1. Sn2SeCl2 [R-3m]: r2SCAN+rVV10 shifted to the HSE06 gap long-wavelength index of refraction 2.93, high-frequency relative permittivity 8.58, refractive index n (λ = 589 nm) 3.47, Δn(λ → ∞) 0.151, optical anisotropy Δn (589 nm) 0.262, direct absorption onset at α = 1 μm⁻¹ 1.97 eV
2. orthorhombic BaSb2S4 [Cmcm]: r2SCAN+rVV10 shifted to the HSE06 gap long-wavelength index of refraction 3.71, high-frequency relative permittivity 13.7, refractive index n (λ = 589 nm) 4.13, Δn(λ → ∞) 0.487, optical anisotropy Δn (589 nm) 0.427, direct absorption onset at α = 1 μm⁻¹ 0.82 eV
3. CrO2F2 [P21/c]: r2SCAN+rVV10 shifted to the HSE06 gap long-wavelength index of refraction 2.00, high-frequency relative permittivity 4.01, refractive index n (λ = 589 nm) 2.08, Δn(λ → ∞) 0.271, optical anisotropy Δn (589 nm) 0.308, V_d 19
4. orthorhombic YCmS3 [Cmcm]: r2SCAN shifted to the HSE06 gap long-wavelength index of refraction 2.58, high-frequency relative permittivity 6.67, refractive index n (λ = 589 nm) 2.79, Δn(λ → ∞) 0.105, optical anisotropy Δn (589 nm) 0.138, direct absorption onset at α = 1 μm⁻¹ 2.64 eV
5. tetragonal GdVO4 [I41/a]: r2SCAN shifted to the HSE06 gap long-wavelength index of refraction 2.18, high-frequency relative permittivity 4.75, refractive index n (λ = 589 nm) 2.25, Δn(λ → ∞) 0.101, optical anisotropy Δn (589 nm) 0.113, V_d 25
6. tetragonal K4Nb8SiO18(PO4)4 [P-4m2]: r2SCAN shifted to the HSE06 gap long-wavelength index of refraction 1.94, high-frequency relative permittivity 3.78, refractive index n (λ = 589 nm) 2.01, Δn(λ → ∞) 0.170, optical anisotropy Δn (589 nm) 0.200, V_d 21
7. triclinic FeV5(PO4)6 [P1]: r2SCAN+U shifted to the HSE06 gap long-wavelength index of refraction 1.83, high-frequency relative permittivity 3.36, refractive index n (λ = 589 nm) 1.43, Δn(λ → ∞) 0.094, optical anisotropy Δn (589 nm) 1.248, direct absorption onset at α = 1 μm⁻¹ 2.00 eV
8. TlMnAs3S6 [P31c]: r2SCAN shifted to the HSE06 gap long-wavelength index of refraction 2.55, high-frequency relative permittivity 6.51, refractive index n (λ = 589 nm) 2.77, Δn(λ → ∞) 0.248, optical anisotropy Δn (589 nm) 0.368, direct absorption onset at α = 1 μm⁻¹ 2.55 eV
9. monoclinic C14H15FeNO2 [P21]: r2SCAN+rVV10 shifted to the HSE06 gap long-wavelength index of refraction 1.75, high-frequency relative permittivity 3.06, refractive index n (λ = 589 nm) 1.78, Δn(λ → ∞) 0.086, optical anisotropy Δn (589 nm) 0.104, V_d 36
10. rhombohedral Na4CePu3S8 [R-3m]: r2SCAN shifted to the HSE06 gap long-wavelength index of refraction 2.22, high-frequency relative permittivity 4.91, refractive index n (λ = 589 nm) 2.36, Δn(λ → ∞) 0.256, optical anisotropy Δn (589 nm) 0.374, direct absorption onset at α = 1 μm⁻¹ 2.38 eV
11. monoclinic Tl2HgZnCl6 [C2/m]: r2SCAN+rVV10 shifted to the HSE06 gap long-wavelength index of refraction 2.04, high-frequency relative permittivity 4.16, refractive index n (λ = 589 nm) 2.11, Δn(λ → ∞) 0.079, optical anisotropy Δn (589 nm) 0.090, V_d 20
12. rhombohedral TlSrF3 [R3c]: r2SCAN shifted to the HSE06 gap long-wavelength index of refraction 1.66, high-frequency relative permittivity 2.75, refractive index n (λ = 589 nm) 1.69, Δn(λ → ∞) 0.010, optical anisotropy Δn (589 nm) 0.012, V_d 34
13. K3Bi [P63cm]: r2SCAN+rVV10 shifted to the HSE06 gap long-wavelength index of refraction 2.82, high-frequency relative permittivity 7.93, refractive index n (λ = 589 nm) 2.99, Δn(λ → ∞) 0.156, optical anisotropy Δn (589 nm) 0.226, direct absorption onset at α = 1 μm⁻¹ 0.62 eV
14. YCuSnTe2Se [Cmcm]: r2SCAN+rVV10 shifted to the HSE06 gap long-wavelength index of refraction 3.70, high-frequency relative permittivity 13.7, refractive index n (λ = 589 nm) 5.21, Δn(λ → ∞) 0.064, optical anisotropy Δn (589 nm) 0.459, direct absorption onset at α = 1 μm⁻¹ 1.92 eV
15. As5Te7I [Cm]: r2SCAN+rVV10 shifted to the HSE06 gap long-wavelength index of refraction 4.60, high-frequency relative permittivity 21.2, refractive index n (λ = 589 nm) 5.23, Δn(λ → ∞) 0.532, optical anisotropy Δn (589 nm) 0.106, direct absorption onset at α = 1 μm⁻¹ 0.85 eV
16. double perovskite Ba2TmRuO6: r2SCAN shifted to the HSE06 gap (remark: 4f levels left out) long-wavelength index of refraction 2.27, high-frequency relative permittivity 5.14, refractive index n (λ = 589 nm) 2.42, direct absorption onset at α = 1 μm⁻¹ 2.89 eV, computed absorption edge offset above E_g 0.71 eV, direct absorption onset at α = 10 μm⁻¹ 2.98 eV